Calculated properties

formula & space group & system & functional & remark & result \\
\hline
gaseous Hf(SiMe3)(OMe)2 & - & name: dimethoxo(trimethylsilyl)hafnium & ωB97M-V//ωB97X-D3(BJ) & not checked against measurements & adiabatic electron affinity EA_ad 0.41 eV \\
single gas-phase pair of neutral Tl and Bi atoms & - & lowest electronic state found, head-on collision, by centre-of-mass energy & scalar-relativistic LDA & not checked against measurements; lacks spin-orbit coupling, which matters here & r$_{min}$ at 1 eV 2.137 Å; r$_{min}$ at 3 eV 2.027 Å; r$_{min}$ at 10 eV 1.831 Å; r$_{min}$ at 30 eV 1.603 Å; r$_{min}$ at 100 eV 1.331 Å \\
monoclinic HfO$_{2}$ & P2$_{1}$/c & N in an interstitial position (N$_{\mathrm{i}}$), charge +2, spin 1/2, about C1 symmetry, nucleus: O with 4 Hf at 2.08 to 2.26 Å, 2.42 Å from the atom with the most spin & PBEsol on HSE06 geometries & - & isotropic ¹⁷O hyperfine constant A$_{iso}$ -12.5 MHz; ¹⁷O axial hyperfine parameter b with A∥ = a + 2b -4.01 MHz; e²qQ/h for ¹⁷O -1.08 MHz; ∫(ρ↑ − ρ↓) dV over the atom's Voronoi cell 0.024 electrons \\
one Bi atom on a free-standing octahedral (1T) PtSe$_{2}$ monolayer missing one Se atom from its upper face & - & where it lands from below & r²SCAN+rVV10 & - & net Bader charge of Bi 0.77 e; atomic moment of bismuth by Hirshfeld analysis 0.42 μ_B; net spin magnetization 1 μ_B; minimum Bi–Se distance 2.63 Å; minimum Bi–Pt distance 2.74 Å \\
γ-InSe & - & H substituting for Se (H$_{\mathrm{Se}}$), on the 3a site with 3 In neighbours at a mean 2.65 Å, with the pure elements as reservoirs & r²SCAN+rVV10 with HSE06 band edges & not checked against measurements & defect formation enthalpy with the Fermi energy at midgap 2.91 eV; most stable charge state with the Fermi level at midgap 1 e \\
adlayer of iPr-amd on Ni(111) & - & 1.32 nm² cell, iPr-amd: N,N'-diisopropylacetamidinate & rev-vdW-DF2 & not checked against measurements & ΔE$_{f}$ per adsorbate at θ = 0.8 nm⁻² (ref. CH$_{4}$(g), NH$_{3}$(g), H$_{2}$(g)) 5.38 eV; ΔE$_{f}$ per adsorbate at θ = 1.5 nm⁻² (ref. CH$_{4}$(g), NH$_{3}$(g), H$_{2}$(g)) 5.44 eV; ΔE$_{f}$ per adsorbate at θ = 2.3 nm⁻² (ref. CH$_{4}$(g), NH$_{3}$(g), H$_{2}$(g)) 6.28 eV \\
LiNbO3-type LiTaO$_{3}$ & - & Cl in an interstitial position (Cl$_{\mathrm{i}}$) & r²SCAN with HSE06 band edges & a lower state may be missing; the host's gap is unsure; the guest may have taken a host atom's site & ε(+/-) − E$_{v}$ 2.64 eV; E$_{c}$ − ε(+/-) 2.79 eV \\
Si-I & - & As in an interstitial position (As$_{\mathrm{i}}$), net spin 0 μB at charge +3 and 1 μB at charge +2 & HSE06 & the same atoms are lower as another defect; it has rearranged away from the named sites; one charge is never the lowest (negative U); the carrier changes its orbital on the way; one vibration describes it poorly; such barriers missed their lab check, and real ones can be far lower & E$_{b}$,p (classical, CC diagram, q = +2 before capture) 0.13 eV \\
4H-SiC & P6$_{3}$mc & O–F defect pair (O$_{\mathrm{C}}$–F$_{\mathrm{i}}$), 4H polytype, charge 0, spin 1/2, on the quasi-cubic site of C, about Cs symmetry, nucleus: Si with 4 C at 1.87 to 1.89 Å, 2.73 Å from the atom with the most spin, mean of 2 alike & r²SCAN on HSE06 geometries & - & ∫(ρ↑ − ρ↓) dV over the atom's Voronoi cell 0.057 electrons \\
clean Mo(110) & - & reaction H2 → H* + H* (dissociative adsorption), 1.12 nm² cell & RPBE//r²SCAN+rVV10 & not checked against measurements & adsorption energy of the reactant before it reacts (negative values mean binding) -0.20 eV; reaction energy ΔE, separated reactants → product -1.16 eV \\
gaseous Rh(allyl)⁻ & - & doublet, anion of: (allyl)rhodium & ωB97X-D3(BJ) & more diffuse functions might bind the anion more & shortest central atom–ligand distance d(Rh–C) 2.034 Å; longest Rh(center)–C(ligand) distance 2.046 Å \\
Pt & Fm$\bar{3}$m & cleavage through a sheet of Si on Pt sites in the (111) plane, 3.72 Si per nm² or 1 per 4 primitive cells of the plane, neutral cell, cut between atomic planes 2.27 Å apart & r2SCAN & not checked against measurements; a lower, probably false magnetic state was set aside & change in work of separation per Si solute atom vs. the undoped crystal, without surface relaxation 0.25 eV; maximum traction under rigid separation 28.4 GPa; change in peak cohesive stress (σ$_{max}$ − σ$_{max}$,pure)/σ$_{max}$,pure 4.0 % \\